sodium cadmium gold telluride NaCdAuTe₂ (Pccm, #49) by r2SCAN+rVV10 -> dNN(Au–Te) 2.61 Å, dNN(Cd–Te) 2.86 Å, dNN(Na–Te) 3.11 Å
Y8Bi3SbTe4 (R-3m) by r2SCAN+rVV10 -> real part of the dielectric function at 633 nm 7.9, imaginary part of the relative permittivity at 633 nm 5.5
Cu2MnSnTe2Se2 (C2) by r2SCAN+rVV10 -> spacing between the uppermost valence band and the next one of like spin 0.03 eV
LaPt₂GeSi (P4/nmm, #129) by DFT (r2SCAN) -> average volume per atom 19 Å³ per atom
Y7Rh2Te2 (Imm2) by DFT (r2SCAN) -> reflectance at 450 nm 37 %, reflectance at 550 nm 36 %, reflectance at 633 nm 45 %, reflectance at 650 nm 46 %
Ni-Pt compound Ni₂Pt₇ (P3̄1m, #162) by DFT (r2SCAN) -> Drude plasma frequency 5.41 eV, RMS Fermi velocity 5.01 ×10⁵ m/s, resistivity–mean free path product (ρλ) 9.36 ×10⁻¹⁶ Ω m², minimum plasma energy ħω_p 3.85 eV, maximum plasma frequency 6.04 eV, best-axis ρλ 7.74 ×10⁻¹⁶ Ω m²
Mg₂ScO₂(BO₃) (Pbam, #55) by DFT (r2SCAN) -> hole effective mass along the a axis 1.5 m_e, hole eff. mass (c direction) 5.2 m_e, effective mass of holes in the b direction 18 m_e
Pd-Au-Al compound PdAu₈Al₂ (C2/m, #12) by DFT (r2SCAN) -> Pd-site Vzz -1.60 ×10²¹ V/m², Pd quadrupolar asymmetry parameter ηQ 0.33, size of the Pd NMR quadrupolar coupling CQ 25.5 MHz, frequency of the uppermost Pd NQR line 7.49 MHz, Al-site Vzz 0.91 ×10²¹ V/m², Al quadrupolar asymmetry parameter ηQ 0.88
La-Y-Ni-Pd compound LaYNiPd (Amm2, #38) by DFT (r2SCAN) -> elastic stiffness constant C44 24.8 GPa, elastic stiffness constant C55 35.4 GPa, elastic stiffness constant C66 26.4 GPa
Sn4As2P (I-42m) by r2SCAN+rVV10 -> number of electrons in occupied 5s states per Sn atom 1.6, occupied Sn 5s band centre relative to EF -6.73 eV, number of electrons in occupied 5p states per Sn atom 2.2, occupied Sn 5p band centre relative to EF -3.68 eV, number of electrons in occupied 4s states per As atom 1.6, occupied As 4s band centre relative to EF -11.08 eV
RbTiSeS₂ (P1̄, #2) by r2SCAN+rVV10 -> electron effective mass me* at 7° from a 0.86 m_e, electron effective mass along a direction 6° from the reciprocal axis c* 2.4 m_e, effective mass of electrons (11° from the normal to the a–c plane) 11 m_e
RbGeH (P2₁/m, #11) by r2SCAN+rVV10 -> number of electrons in occupied 1s states per H atom 1.1, occupied H 1s band center relative to the valence band maximum -4.98 eV
La₂AgP₂O (C2/m, #12) by hybrid DFT (HSE06) -> calculated Eg (direct) 0.64 eV, calculated energy gap including spin-orbit interaction 0.56 eV
BaCdOTe (P63mc) by r2SCAN+rVV10 -> number of electrons in occupied 5p states per Ba atom 5.9, occupied Ba 5p band center relative to the valence band maximum -11.73 eV, number of electrons in occupied 4d states per Cd atom 9.9, occupied Cd 4d band center relative to the valence band maximum -7.95 eV, number of electrons in occupied 2p states per O atom 5.4, occupied O 2p band center relative to the valence band maximum -1.61 eV
Ca-La-Al compound CaLa₂Al (P4/mmm, #123) by DFT (r2SCAN) -> dip position in the reflection spectrum 470 nm, minimum reflectance of the dip 49 %
calcium silver phosphide Ca₃AgP (Pnma, #62) by r2SCAN+rVV10 -> density of states at the Fermi energy 0.54 per eV per atom
CaCo4P2 (P42/mnm) by DFT (r2SCAN) -> abs. cross section per particle volume (small sphere in water, 400–700 nm) 17 μm²/μm³, abs. cross section per particle volume (small sphere in water, 700–1350 nm) 4.2 μm²/μm³
Ba-Pd-Bi compound Ba₃Pd₂Bi₃ (Cmcm, #63) by r2SCAN+rVV10 -> mean ε2 over 800–2500 nm (interband only, no Drude term) 15
Sc3CuC4 (Immm) by DFT (r2SCAN) -> reflectance at 450 nm 34 %, reflectance at 550 nm 40 %, reflectance at 633 nm 46 %, reflectance at 650 nm 46 %
cadmium indium plutonium chloride CdInPuCl₆ (P3̄1c, #163) by r2SCAN+U -> magnetization M 0.6 μ_B/atom
Mn-Pd compound MnPd₇ (Cmmm, #65) by DFT (r2SCAN) -> normalized volume derivative of the magnetic moment, (V/M)(dM/dV) 0.25, incompressibility K 173 GPa
NaBeBO₃ (P1̄, #2) by DFT (r2SCAN) -> Na-site Vzz 0.89 ×10²¹ V/m², Na quadrupolar asymmetry parameter ηQ 0.52, size of the Na NMR quadrupolar coupling CQ 2.23 MHz, frequency of the uppermost Na NQR line 1.16 MHz, Be-site Vzz 0.24 ×10²¹ V/m², Be quadrupolar asymmetry parameter ηQ 0.98
silver iron scandium oxide Ag₂FeScO₄ (P3̄m1, #164) by r2SCAN+U -> hull distance 13 meV per atom, density ρ 6.01 g/cm3
Ni₂FeGeO₆ (P1, #1) by r2SCAN+U -> elastic stiffness constant C45 -6.5 GPa, elastic stiffness constant C46 -10.9 GPa, elastic stiffness constant C56 -6.1 GPa
Zr-V-Ru compound Zr₂V₂Ru (I4/mmm, #139) by DFT (r2SCAN) -> average volume per atom 17 Å³ per atom
Er-Cu-Al compound ErCu₄Al₈ (I4/mmm, #139) by DFT (r2SCAN) -> shear elastic modulus 72.8 GPa, Young modulus 180 GPa, negative ratio of transverse to axial strain 0.24, density ρ 5.48 g/cm3, incompressibility K 115 GPa, universal anisotropy index (5G_V/GR + KV/KR − 6) 0.04
promethium technetium oxide Pm₆TcO₁₂ (R3̄, #148) by r2SCAN shifted to the HSE06 gap (remark: 4f levels left out) -> calculated excess of the optical onset over the energy gap 0.07 eV, photon energy hν at the 10 per micron onset of direct absorption 3.13 eV, 589 nm absorption coefficient due to k-conserving transitions 0.00 per μm, ideal solar cell efficiency for a 0.5 μm thick absorber with direct absorption only 13.2 %
C₁₀H₁₆ClN (P2₁, #4) by r2SCAN+rVV10 shifted to the HSE06 gap -> photon energy hν at the 1 per micron onset of direct absorption 5.58 eV, calculated excess of the optical onset over the energy gap 0.14 eV, photon energy hν at the 10 per micron onset of direct absorption 5.68 eV, 589 nm absorption coefficient due to k-conserving transitions 0.00 per μm, ideal solar cell efficiency for a 0.5 μm thick absorber with direct absorption only 0.0 %
magnesium nickel silicide MgNi₄Si₆ (I4̄2m, #121) by DFT (r2SCAN) -> elastic stiffness constant C11 168 GPa, elastic stiffness constant C12 165 GPa, elastic stiffness constant C13 87.7 GPa, elastic stiffness constant C33 271 GPa, elastic stiffness constant C44 45.2 GPa, elastic stiffness constant C66 9.6 GPa
C₁₄H₁₇ClN₂O₃ (P1̄, #2) by r2SCAN+rVV10 -> average volume per atom 9 Å³ per atom
Y3CTe2 (Immm) by r2SCAN+rVV10 -> interband contribution to ε2 at 3 eV 8.6, interband contribution to ε2 at 5 eV 8.8
CuCrF5 (C2/c) by r2SCAN+U -> hull distance 52 meV per atom, density ρ 4.13 g/cm3